PBE0-D3(BJ)//ωB97X-D3(BJ) predicts that gaseous HfO(OH)2 (name: dihydroxooxohafnium) (remark: not checked against measurements) has a vertical ionisation energy (VIE) of 10.09 eV, an IP_ad of 9.01 eV, a vertical electron affinity (VEA) of 1.29 eV, an adiabatic electron affinity (AEA) of 1.40 eV and an anion vertical electron detachment energy (VEDE) of 1.53 eV. optB88-vdW//rev-vdW-DF2 predicts that N<sub>2</sub>H<sub>4</sub>* decomposition to 2 NH<sub>2</sub>* on the (110) surface of molybdenum already carrying 1.7 cyclopentadienyl (Cp) groups per square nanometer (1.75 nm² cell) (remark: not checked against measurements) has an energy of reaction with all species adsorbed separately of -2.83 eV. r²SCAN+rVV10 gives the etch step (*N)2SiF2 + HF(g) + H2O(g) → (*N)SiF3 + *NH + H2O(g) (HF breaking the Si-N back bond, with H2O as the proton's relay; once the site has reacted with 1 HF) on amorphous Si3N4 with 4.3 F and 4.3 NH per nm² (at the Si that starts bonded to F at 1.58, F at 1.58, N at 1.72 and N at 1.74 Å, whose 1.72 Å bond breaks, 1.16 nm² cell) (remark: not checked against measurements; one patch of a glass that a learned potential made; one site of one small amorphous model; the surface is metastable, as it has a lower form) an E(slab with both reactants co-adsorbed) − E(slab) − ΣE(isolated molecules) of -1.21 eV and a reaction energy from separated reactants to separated products at the most favorable site found of -1.49 eV. HSE06 on r²SCAN geometries gives an O atom (neighbours Ga at 1.86 Å (which has 3 O), Ga at 1.96 Å (4 O), In at 2.17 Å (6 O), Zn at 2.34 Å (5 O); 3.02 Å from the defect) at an O vacancy (charge +1; the missing O was bonded to 1 In, 2 Ga and 1 Zn; nearest metals Ga at 1.8 Å, Zn at 2.3 Å, Ga at 2.4 Å, In at 2.5 Å and Ga at 3.6 Å) in amorphous mixed oxide of indium, gallium and zinc in the atomic proportions 1:2:1 (remark: not checked against measurements; a learned potential made the glass; this form is never the stable one in HSE06) a one-third of the trace of the ¹⁷O hyperfine tensor of -40.3 MHz, an oxygen-17 principal hyperfine parameter A of smallest magnitude of -29.1 MHz, an intermediate-magnitude ¹⁷O A-tensor principal component of -29.4 MHz and a ¹⁷O hyperfine coupling A<sub>zz</sub> (largest-magnitude principal value) of -62.4 MHz. r²SCAN+rVV10//rev-vdW-DF2 predicts that the reaction Ni(Cp)* → Ni(cyclo[CCHCHCHCH])* + H* on Ni/Si-terminated NiSi(111) (remark: this method puts whole depositions too far uphill) has an energy of reaction with all species adsorbed separately of -0.31 eV. scalar-relativistic Hartree-Fock gives a single gas-phase pair of neutral Ti and V atoms (lowest electronic state found, relative to the separate atoms) (remark: not checked against measurements) a potential energy of interaction with the atoms 0.5 Å apart of 973.8 eV, a potential energy of interaction with the atoms 0.6 Å apart of 538.3 eV, a potential energy of interaction with the atoms 0.7 Å apart of 292.2 eV, a potential energy of interaction with the atoms 0.8 Å apart of 171.4 eV, a potential energy of interaction with the atoms 0.9 Å apart of 106.0 eV and a potential energy of interaction with the atoms 1 Å apart of 66.93 eV. r²SCAN+rVV10 predicts that SiH3Cl adsorbed on bare Si0.5Ge0.5(100), with buckled dimers (p(2×2)) (1.22 nm² cell) (remark: one random arrangement of the alloy) has a nearest-neighbour distance from the molecule's Cl to surface Si of 2.66 Å. r²SCAN+rVV10 gives GeH4 adsorbed on Ru(0001), with a full layer of H in fcc hollows (coverage 0.99 per nm², intact) (remark: not checked against measurements) an E<sub>slab</sub>+ads − E<sub>slab</sub> − E<sub>ads</sub>,free of -0.23 eV. transition-state theory on CCSD(T)//PBE0-D3(BJ) predicts that the gas-phase reaction SnEt4 + NH3 → SnEt3(NH2) + C2H6 (remark: not checked against measurements; the barrier from the reactants' complex may be much higher) has a base-10 logarithm of the per-molecule reaction rate in s⁻¹ at 200 °C and p(co-reactant) = 100 Pa of -16.9, a base-10 logarithm of the per-molecule reaction rate in s⁻¹ at 300 °C and p(co-reactant) = 100 Pa of -13.4 and a base-10 logarithm of the per-molecule reaction rate in s⁻¹ at 400 °C and p(co-reactant) = 100 Pa of -10.9. ωB97X-D3(BJ) gives the gas-phase abstraction Ir(acac)(CO)2 + H → Ir(CH3C(O)CHC(CH2)O)(CO)2 + H2 (acac: acetylacetonate) a r(C–H) of the reacting bond in the first reactant of 1.10 Å, a first-reactant Mayer bond order for the C–H bond that undergoes reaction of 0.95, a Hirshfeld partial charge on the Ir atom of the first reactant of 0.09 e and a Hirshfeld charge of the reaction-site C atom in the first reactant of -0.11 e. r²SCAN gives a Zn atom (bonded to 5 O; 3.62 Å from the defect) at interstitial H (charge +1; as a hydroxyl; nearest metals Ga at 2.5 Å, Zn at 2.6 Å, In at 2.8 Å, In at 2.8 Å and In at 3.0 Å) in amorphous mixed oxide of indium, gallium and zinc in the atomic proportions 2:2:1 (remark: such values missed their lab check; a learned potential made the glass) a QCC C_Q for Zn-67 of 17.7 MHz and an EFG asymmetry parameter η of 0.29. r²SCAN on HSE06 geometries predicts that P replacing O in monoclinic hafnia (space group P2<sub>1</sub>/c, #14) (charge 0, spin 1/2, on the O site with 3 Hf at a mean 2.08 Å, about C1 symmetry, nucleus: O with 3 Hf at 2.06 to 2.17 Å, 2.59 Å from the atom with the most spin) (remark: this charge is never the stable one; in a test radical the isotropic part was over 25% off the all-electron value) has a Fermi contact hyperfine coupling a<sub>iso</sub> of ¹⁷O of -15.1 MHz and an anisotropic ¹⁷O hyperfine coupling constant b (A∥ = a + 2b) of -6.21 MHz. r²SCAN-D4//ωB97X-D3(BJ) gives gas-phase negative ion formation via e⁻ + SiFClBrI → SiFBrI + Cl⁻ (remark: not checked against measurements) a thermochemical onset at 0 K of 0.91 eV. RPBE//rev-vdW-DF2 gives the reaction Al(C2H5)3I* + Cu* → Al(C2H5)2I* + Cu(C2H5)* on Al-terminated θ-CuAl2(001) (remark: this method puts whole depositions too far uphill; the surface itself rearranges) an energy of reaction with all species adsorbed separately of -0.48 eV. r²SCAN with HSE06 band edges predicts that Ge replacing Hf in HZO (space group P2<sub>1</sub>, #4) (an ordered alloy) has a lowest thermodynamically stable charge state of -2 e. r²SCAN predicts that self-trapped holes (a peroxide at charge +2) in amorphous In-Ga-Zn oxide (In:Ga:Zn = 2:1:1) (on atoms within a few Å of an O site at the top of the valence band, originally bonded to Ga at 1.88 Å, Zn at 1.88 Å, Zn at 1.91 Å) (remark: a learned potential made the glass; not checked against measurements, and a related check on crystals missed; a single hole may be bound too weakly; one site in one model; the holes would rather be in the valence band) has an effective correlation energy U_eff of 0.25 eV. r²SCAN on HSE06 geometries gives As on Si's site next to Zn on Si's site in diamond cubic Si (space group Fd-3m) (charge +1, spin 1, about C3v symmetry, nucleus: Si with 4 Si at 2.35 to 2.36 Å, 7.7 Å from the atom with the most spin, mean of 6 alike) (remark: the ground state is unsure; probably depends on the cell's size) a local spin population from Voronoi analysis of 0.015 electrons. PBE0-D3(BJ)/SMD//B3LYP-D4 with no outer waters predicts that the aqueous conversion of [Cd(NO3)(H2O)5]⁺ (distorted pentagonal bipyramidal, singlet, ligand bound by 2 O) to [Cd(NO3)(H2O)4]⁺ (octahedral, singlet, ligand bound by 2 O) (balanced by liquid water; ligand, in any protonation state: nitrate) (remark: not checked against measurements) has a ΔG⦵ at 25 °C of 4.4 kJ/mol. r²SCAN+rVV10 gives BuOH adsorbed on diamond(100)-(2×1), with one H on each dimer atom (coverage 0.99 per nm², intact) a shortest nonbonded O···H distance between adsorbate O and surface H of 2.54 Å. ωB97M-V//ωB97X-D3(BJ) gives the gas-phase protolysis Pt(MeCp)(CH3)3 + HCOOH → Pt(HCOO)(MeCp)(CH3)2 + CH4 (remark: this method missed its lab check on activation energies) a 298 K enthalpy of the transition structure for elementary step 2 of 2 on the singlet PES relative to infinitely separated reactants of 133.2 kJ/mol. r²SCAN predicts that P replacing O in α-aluminum oxide (charge -1, atom: P with 4 Al at 2.09 to 2.16 Å, part of the defect) has a ground-state Bader charge of P of -2.13 e. r²SCAN+rVV10 gives the band of the free N-H stretch of hydrogen-bonded NH2 bonded to Al (one mode per cell) at the reacting site after the step N-H* + HfCl4 → N-HfCl3* + HCl on AlN(10-10) with 1 ML NH<sub>2</sub> atop surface Al and 1 ML H atop surface N (one per site) (0.9 nm² cell) (remark: noisy force constants; the product may have lower forms) a wave number (harmonic) of 3571 cm⁻¹ and a harmonic wavenumber with deuterium substituted for hydrogen of 2616 cm⁻¹. r²SCAN+rVV10 predicts that planar-constrained hexagonal h-Al<sub>0.75</sub>Sc<sub>0.25</sub>N with 8.33% of the cations replaced by Ga (clamped to the wurtzite phase's (0001) plane at -2% biaxial strain, one quasi-random Al32Sc12Ga4N48 cell) (remark: not checked against measurements) has a unit-cell dimension a of 3.159 Å and a c-axis length of 4.628 Å. r²SCAN predicts that amorphous InGaZnO4 of low density (4.75 g/cm³) (remark: a learned potential made the glass) has a share of Zn atoms that are 3-coordinate of 12 %, a share of Zn atoms that are 4-coordinate of 83 % and a share of Zn atoms that are 5-coordinate of 4 %.